At the r²SCAN+rVV10 level, the reaction Si-O + H2O → Si-OH + H-O of one molecule with one Si-O bond in organosilicate glass (SiCOH) with 25% of its bridges as Si-CH2-Si (Si32C16O48H32 model) (with the unreacted molecule next to a single site chosen for low TS energy (bond length 1.63 Å, attacked Si bound to 3 O and 1 C, leaving O bound to 2 Si at 138° to the bond)) (remark: the glass is a bond-switching model) shows a distance between the attacked Si and the leaving O of 1.64 angstrom, a distance of the molecule's oxygen atom from the attacked silicon atom of 4.11 angstrom, a distance d(O–H) between the molecule's O and the H being transferred of 0.97 angstrom and a leaving O–transferred H separation of 2.22 angstrom.

At the ωB97M-V/SMD//B3LYP-D4 level, the aqueous cleavage of the Si-O bond of Si(OH)F2-OSiH3 (a cluster model of SiO2) by H3PO4 with H3O⁺ (3 further explicit waters, etchant at 1 mol/L, its parts already together, associative path) (remark: this method missed its lab check) shows a gas-phase ΔEel part of the activation Gibbs energy at 25 °C of -4.6 kJ/mol, a ΔΔG‡_solv (continuum model, 25 °C) of -5.1 kJ/mol, a zero-point component ΔE_ZPE of the Gibbs activation energy at 25 °C of 9.1 kJ/mol, a thermal enthalpy contribution to the Gibbs free energy of activation at 25 °C of -1.4 kJ/mol and a -TΔS term in the Gibbs free energy barrier at 25 °C of 57.9 kJ/mol.

At the r2SCAN level, substitutional Ru on the Rh site at the Σ3 (111)[1-10] symmetric tilt grain boundary of CsCl-type RhAl (preferred segregation site, areal solute density 1/0.61 nm⁻²) shows a smallest Ru-Al spacing around the Ru solute of 2.69 angstrom, a smallest Ru-Rh spacing around the Ru solute of 3.11 angstrom and a Voronoi cell volume of the Ru solute of 16.1 Å³.

According to HSE06 on r²SCAN geometries, an In atom (bonded to 5 O; to 6 O without the defect; 3.96 Å from the defect) at an O vacancy (charge 0; the missing O was bonded to 1 In and 2 Ga; nearest metals Ga at 1.5 Å, In at 1.7 Å, Ga at 2.9 Å, In at 3.0 Å and Zn at 3.2 Å) in amorphous In-Ga-Zn oxide (In:Ga:Zn = 4:2:3) (remark: such values missed their lab check, which had only other elements; a learned potential made the glass) has an indium-115 quadrupolar coupling C_Q of -303 MHz.

At the r²SCAN ΔSCF on r²SCAN+rVV10 geometries level, an O atom (in CH2O2; bonded to C, and to Si of the surface) of reacted HCOOH (turned into C2H5O2 (with CH3 from the slab, on Si)) on amorphous SiO2 with 4.1 Si-CH3 per nm² (coverage 0.69 per nm²) (remark: not checked against measurements; one small patch, and a learned potential made the glass; other products may be lower) shows a ΔEB(O 1s) relative to C-bonded O in HCOOH gas of -1.48 eV, an initial-state part of BE(O 1s) − BE(1s of C-bonded O in HCOOH gas) of -0.06 eV and a final-state contribution to the O 1s core-level shift relative to O bonded to C in gas-phase HCOOH of -1.42 eV.

According to HSE06 ΔSCF on r²SCAN geometries, an In atom (with a share of the trapped electrons; neighbours O at 2.12, 2.15, 2.23 and 2.42 Å; nearest metal In at 2.95 Å; 1.82 Å from the defect) at an O vacancy holding one H (charge -1; as H on metal; the missing O was bonded to 2 In, 1 Ga and 1 Zn; nearest metals In at 1.5 Å, In at 1.8 Å, In at 2.6 Å, In at 2.8 Å and Ga at 3.4 Å) in In-Ga-Zn oxide (amorphous, 2:3:1 metal atomic ratio) (remark: not checked against measurements; a learned potential made the glass; metals trap two of the electrons, and in HSE06 such forms are almost never as stable as charge +1; without the cell's charged background, about 0.2 eV higher per unit of positive charge) has an In 3d binding energy relative to the average for indium in the defect-free film of 0.22 eV.

At the PBE0-D3(BJ)/SMD//B3LYP-D4 level, Si–O bond cleavage in Si(OH)3-OPO(OH)2 (a cluster model of phosphosilicate glass) by H3PO4 in aqueous solution (with 3 extra explicit water molecules and 1 M etchant, via an associative route) (remark: this method missed its lab check) shows a maximum Gibbs energy rise from the reactants or any minimum to a later transition state at 25 °C of 36.1 kJ/mol and a log10 of the Eyring rate constant per bond (s⁻¹) at 25 °C and 1 M etchant of 6.5.

According to DD-r²SCAN, the Al_Sn defect in rutile SnO2 (charge-state-specific ground-state geometry) (remark: the supercell may bias an open shell's anisotropy; not checked against measurements) has a lowest eigenvalue of the elastic dipole tensor in charge state +1, with the Fermi level at the VBM (positive for lattice expansion) of -9.3 eV, an elastic dipole P_mid (intermediate eigenvalue, positive for outward expansion of the crystal), charge +1, EF = VBM of -7.1 eV and a largest principal elastic dipole component, q = +1, Fermi level referenced to and set at the VBM (positive sign for lattice dilation) of -5.3 eV.

According to LDA, layered hexagonal (held flat) Al0.83Sc0.17N with O on 6.25% of anion sites and compensating vacancies on 2.08% of cation sites (no applied stress, one SQS realization with cell contents Al39Sc8N45O3) (remark: not checked against measurements) has an a lattice parameter of 3.343 angstrom and a c-axis lattice parameter of 4.157 angstrom.

According to optB88-vdW//rev-vdW-DF2, the reaction Rh(EtCp)(CO)* → Rh(EtCp)* + CO* on Rh(111) (remark: the same calculation in rev-vdW-DF2 missed its lab check) has an activation energy from the adsorbed reactant of 0.10 eV.

According to PBEsol on r²SCAN geometries, Ta in solid solution in MoSi2 [I4/mmm, no. 139] (rich limits from the elemental reference phases or the onset of spontaneous vacancy formation, neglecting secondary compound phases) (remark: not checked against measurements; may not be converged with the cell's size; this route is in doubt) has an activation energy for interstitial diffusion at equilibrium under Mo-rich conditions, referenced to the most stable site of 8.57 eV and an activation energy for interstitial diffusion at equilibrium under Si-rich conditions, referenced to the most stable site of 10.37 eV.

According to rev-vdW-DF2, the H-transfer step from adsorbed SiH2Br to the W(110) surface, SiH2Br* → SiHBr* + H* (remark: not checked against measurements) has a reaction energy with each species adsorbed separately of -0.41 eV.

At the optB88-vdW//rev-vdW-DF2 level, the elementary step Ta(NH)Cl4(ad) → TaCl4(ad) + NH(ad) on ε-TaN(10-11) terminated by N atoms (remark: the same calculation in rev-vdW-DF2 missed its lab check; a bond is so stretched that an adsorbate may be little more than its pieces; the barrier may be far too high, as the path may not begin at the reactant's lowest pose) shows an activation energy from the adsorbed reactant of 1.43 eV.

At the r²SCAN+rVV10 level, cubic rocksalt (B1) AlN with magnesium and tantalum substituting 8.33% and 4.17% of the cations, respectively (no applied stress, one SQS realization with cell contents Al42Mg4Ta2N48) shows a mean Al charge state from Bader partitioning, positive for electron loss of 2.54 e, a mean Ta charge state from Bader partitioning, positive for electron loss of 2.67 e, a mean Mg charge state from Bader partitioning, positive for electron loss of 1.71 e and a mean N charge state from Bader partitioning, positive for electron loss of -2.48 e.

At the PBEsol ΔSCF on r²SCAN+rVV10 geometries level, a C atom (bonded to 3 H and Si; one of 3 alike) of intact adsorbed SiMe3Cl on amorphous InGaZnO4 bearing 6.9 OH groups per square nanometer (surface coverage 0.86 nm⁻²) (remark: not checked against measurements; one small patch, and a learned potential made the glass; the surface is metastable, as it has a lower form; partly dissociated, with a bond stretched by over 18%; at best metastable, as a reacted form is lower) shows a C 1s BE shift referenced to C attached to 3 H and one Si in chlorotrimethylsilane vapor of -1.49 eV.

At the r²SCAN on r²SCAN+rVV10 geometries level, a Sn atom (in C6H18N3Sn; bonded to 3 N, and to Ru of the surface) of reacted Sn(NMe2)4 (split into C6H18N3Sn (on Ru) and C2H7N (with H from the slab, with no bond to the surface)) on H_fcc/Ru(0001) at θ_H = 1 (surface coverage 0.99 nm⁻²) (remark: other products may be lower) shows a Bader effective charge of tin in the ground state of 1.68 e, a Bader charge on Sn in the core-hole state, including the charge of the hole of 1.75 e and a Bader electrons gained by the adsorbate upon core-hole creation (overestimates the charge transfer) of 0.85.

According to r²SCAN+rVV10, perovskite SrTiO3 with 3 Sr replaced by Ba in a supercell of 4 formula units (lowest arrangement found, (001) film at +3% biaxial strain, space group Pmm2, pseudocubic axes a ≤ b) (remark: not checked against measurements; for one orientation of the dopants) has a unit cell parameter a of 4.097 angstrom, a b of 4.097 angstrom, a c-axis lattice constant of 3.879 angstrom, a Vf.u. of 65.12 Å³ and an average bond angle at the anions bridging octahedra of 170.0 deg.

According to ωB97M-V//ωB97X-D3(BJ), the gas-phase adduct of RhCl(PF3)2 with SiH2Cl2 preceding oxidative addition to form RhH(SiHCl2)Cl(PF3)2 (spin-zero state) (remark: not checked against measurements) has an enthalpy relative to the separated reactants at 298 K of -75.5 kJ/mol.

At the r²SCAN+rVV10 level, Sc-doped wurtzite GaN with Sc on 16.7% of cation sites ((0001) film, -2% epitaxial strain, one Ga40Sc8N48 SQS supercell, single-domain state) shows an electronic (clamped-ion) part of the piezoelectric coefficient e33 of -0.99 C m⁻², an internal-relaxation part of the piezoelectric stress coefficient e33 of 1.76 C m⁻² and a frozen-ion elastic constant C33 of 439 GPa.

According to rev-vdW-DF2 on r²SCAN+rVV10 geometries, Na adatom on a free-standing h-BN monolayer with a 21.8° 5-7 grain boundary with B-B bonds (remark: the same calculation in r2SCAN+rVV10 missed its lab check) has an adsorption energy at the most stable site, relative to the isolated atom (positive = bound) of 0.36 eV, a transition-state energy relative to the isolated atom, for passage through the sheet of 5.64 eV, an energy relative to an adatom on the pristine sheet at its deepest site of -0.21 eV and an energy change from an adatom on the pristine sheet to the transition state for crossing the sheet of 5.79 eV.

According to HSE06-D3(BJ)//r²SCAN+rVV10, the reaction MoO2(acac)2 → MoO2(acac)* + acac* (MoO2(acac)2 = bis(acetylacetonato)dioxomolybdenum) on amorphous TiO2 surface bearing 4.1 OH groups per nm² (surface cell area 1.46 nm²) (remark: not checked against measurements; one patch of a glass that a learned potential made) has a ΔEr for forming the adsorbed products from the non-interacting reactants of -2.23 eV.

According to r²SCAN+rVV10, Ti(NMe2)4 adsorbed on a free monolayer of MoS2 (molecularly adsorbed at 0.72 per nm²) has a minimum nonbonded H(ads)···S(surf) distance of 2.79 angstrom and a largest change in Ti-N bond length on adsorption of -0.016 angstrom.

At the r2SCAN level, S substituting for Al at the metastable form of the coincidence interface of Al-terminated θ-CuAl2(001) with N-terminated WC-type TaN(0001) (most compressed Al site, solute density 1/1.08 nm⁻², coincidence cell 3:15, twist 15°, ε(TaN) = 0.1%, -3.7%) (remark: not checked against measurements; an idealized interface, with no sites tried inside the TaN; the clean interface may be only metastable; a lower structure may exist; the solute relaxes over 1 Å off that site) shows an E_seg vs. substitutional solute in bulk CuAl2 (E_seg < 0: segregation favored) of 0.86 eV.

At the rev-vdW-DF2 level, the dissociation of SiIN(C(CH3)(NCH3))(CH3)* into SiN(C(CH3)(NCH3))(CH3)* and I* on Ru/Si-terminated RuSi(110) (CsCl structure) (remark: the surface itself rearranges) shows a Si-I bond length in the transition state (breaking bond) of 2.91 angstrom, an absolute value of the transition-state imaginary frequency, frozen slab of 41 1/cm, a q_Bader(ads) at the TS of -0.07 e and a zero-point energy correction to the forward activation energy of -0.01 eV.

According to r2SCAN, La-doped wurtzite Al0.83Sc0.17N with La on 16.7% of cation sites (no applied stress, one SQS realization with cell contents Al32Sc8La8N48) (remark: the same calculation in r2SCAN+rVV10 missed its lab check) has a thickness-mode electromechanical coupling coefficient kt² of 9.6 %.

According to RPBE + defect scattering theory, Ar on Sc's site in Al3Sc [Pm-3m] (remark: not checked against measurements) has a specific residual resistivity (dilute limit) of 9.09 μΩ cm per at.%.

According to HSE06 + one-dimensional multiphonon theory, the V_B defect in c-BAs (net spin moment: 3 μB for charge 0, 2 μB for charge -1) (remark: the spin is unsure; from an extrapolated curve; other routes probably dominate; such values missed their lab check badly, and real capture can be far faster) has a hole trapping cross-section at 300 K, direct multiphonon mechanism, trap charge -1 before capture of 3.2e-20 cm², a hole trapping cross-section at 150 K, direct multiphonon mechanism, trap charge -1 before capture of 1.5e-22 cm², a hole trapping cross-section at 450 K, direct multiphonon mechanism, trap charge -1 before capture of 9.1e-19 cm², a direct multiphonon rate coefficient for hole capture at T = 300 K into the defect with initial charge q = -1 of 5.4e-13 cm³/s and an Ea of the hole-capture cross-section σp(T) around 300 K (initial charge state q = -1) of 0.22 eV.

At the ωB97X-D3(BJ) level, gaseous TaCl4(SMe)⁺ (doublet, cation of: tetrachloro(methanethiolato)tantalum) shows a zero-point energy of 1.202 eV.

According to optB88-vdW//rev-vdW-DF2, the fragmentation of adsorbed CH2C(CH2)N into CH2CN and CH2 adspecies on Si-terminated NiSi2(111) (remark: the same calculation in rev-vdW-DF2 missed its lab check) has an activation energy from the adsorbed reactant of 1.89 eV.

At the ωB97M-V without VV10//ωB97X-D3(BJ) level, gaseous BMe2Et (name: ethyldimethylborane) shows a total dipole moment of 0.05 D.

At the RPBE on rescaled r²SCAN geometries level, an isolated 1.7 nm thick (001) slab of TiSi2 [Fddd, no. 70] (8-atomic-layer slab, axes chosen so that a < b < c) (remark: not checked against measurements) shows a per-atom excess energy E_exc vs. bulk (0 K) of 0.182 eV atom⁻¹ and an excess energy normalized by the nominal surface area at 0 K of 1.74 J/m2.

According to scalar-relativistic LDA, a pair of neutral H and Xe atoms in vacuum (zero of energy at infinitely separated atoms, lowest electronic state obtained) (remark: not checked against measurements) has an E_int at R = 0.6 Å of 85.14 eV, an E_int at R = 0.7 Å of 54.00 eV, an E_int at R = 0.8 Å of 34.67 eV, an E_int at R = 0.9 Å of 22.49 eV, an E_int at R = 1 Å of 14.86 eV and an E_int at R = 1.1 Å of 9.979 eV.